Calculated properties

We ran GGA-PBEsol on Cs4(N3)3I [Im-3, no. 204] (window: 90 400) and found that its position of the strongest Raman peak between 90 and 400 cm⁻¹ is 108 cm^-1, its Raman efficiency of the most intense line between 90 and 400 cm⁻¹ is 1655.3 10⁻⁹ per cm and steradian, its differential Raman cross-section per unit volume summed over all non-LO lines between 90 and 400 cm⁻¹ is 1706.2 10⁻⁹ per cm and steradian, its Raman area ratio A_peak/A_total (strongest peak within 90–400 cm⁻¹ over full spectrum) is 93 % and its ω_max(Γ) without LO-TO splitting is 2078 cm^-1.